DFT results

crystal; space group; system; theory; remark; result
trigonal CdZnO2; P3m1, trigonal; +0.5% biaxial strain in the (0001) plane; DFT (PBE); -; "ΔE vs. the undeformed cell 0.257 meV per atom; average of the two in-plane principal stresses (tension taken as positive) 0.681 GPa"
GeSi3; P3m1; -2% biaxial strain in the (10-10) plane; GFN1-xTB (tight binding); -; "ΔE vs. the undeformed cell 9.584 meV per atom; average of the two in-plane principal stresses (tension taken as positive) -3.459 GPa"
cubic TiTaRuCu; F-43m, cubic; -; DFT (PBE); -; atomic volume 15.2 Å³/atom
hexagonal dipalladium silicide (Pd2Si); P63/mmc, hexagonal; -; PET-OMat-S (machine-learned potential); -; "second-order elastic constant C11 212.3 GPa; second-order elastic constant C12 242.9 GPa; second-order elastic constant C13 130.3 GPa; second-order elastic constant C33 178.7 GPa; second-order elastic constant C44 55.98 GPa"
hexagonal KCaCO3F; P-6m2, hexagonal; -2.4% biaxial strain in the (0001) plane; HSE06@PBE; -; calculated direct band gap 6.273 eV
rhombohedral MgCdSn2O6; R3, rhombohedral; -0.75% biaxial strain in the (10-10) plane; DFT (PBEsol); -; atomic volume 12.0 Å³/atom
Pb2CrReO6; Fm-3m; -; DFT (PBEsol); doubtful; "ρ 10.38 g/cc; mean nearest-neighbor separation 2.114 Å; cell length a 7.823 Å; average nearest-neighbor distance at the 12-coordinate Pb site 2.766 Å"
tetragonal SiGe5; I-4m2, tetragonal; -; DFT (PBE); doubtful: it includes the strain energy of another functional's geometry; formation energy 0.02 eV per atom
monoclinic Zr2Nb3C2N3; Cm, monoclinic; +1.5% uniaxial strain along [100]; DFT (PBE); -; DOS at the Fermi level 0.349 states/eV per atom
half-Heusler YNiBi; F-43m; -; DFT (PBE); -; calculated band-gap energy 0.21 eV
trigonal In6As3SbP2; P31m, trigonal; -3% uniaxial strain along [0001]; DFT (r2SCAN); -; calculated direct band gap 0.400 eV
kieserite-type H2CoSeO5; -; -1% biaxial strain in the (001) plane; DFT (PBE); -; "highest spin moment of any atom 2.597 μ_B; ΔE vs. the undeformed cell 1.064 meV per atom; average of the two in-plane principal stresses (tension taken as positive) -1.208 GPa"